Calculated properties

[r²SCAN+SOC] Rh2Pt3 (I4/mmm), neutral Rh vacancy, 45-atom cell: average DOS within approximately ±0.4 eV of the Fermi level = 1.438 states/eV per atom
[N12] AsCu3Pd4 (No. 139), phosphorus at the arsenic position (P(As)), on 1 of 4 sublattice sites: average DOS within approximately ±0.4 eV of the Fermi level = 0.405 states/eV per atom
[OFR2] B4Ta3 (No. 71), palladium at the tantalum position (Pd(Ta)) (7-fold site), on 1 of 15 sublattice sites: average DOS within approximately ±0.4 eV of the Fermi level = 0.259 states/eV per atom
[HSE] TaNb6MoC4 (P3m1), neutral C vacancy (site 2 of 4), 48-atom cell: average DOS within approximately ±0.4 eV of the Fermi level = 0.350 states/eV per atom
[GAM] La2Zn3Ga4Sn (C222), Al substituting for Ga (site 2 of 3), 1 in 12: average DOS within approximately ±0.4 eV of the Fermi level = 0.427 states/eV per atom
[optB88-vdW] YPt3As (I4mm), Au substituting for Pt (8-fold site), 1 in 15: average DOS within approximately ±0.4 eV of the Fermi level = 0.453 states/eV per atom
[HSE] L12 Rh3V, yttrium at the vanadium position (Y(V)), on 1 of 8 sublattice sites: average DOS within approximately ±0.4 eV of the Fermi level = 0.451 states/eV per atom
[GGA-PBEsol] CuIrMg3Y3Zn (No. 143), neutral magnesium on the yttrium site (Mg(Y)), 27-site supercell: average DOS within approximately ±0.4 eV of the Fermi level = 0.718 states/eV per atom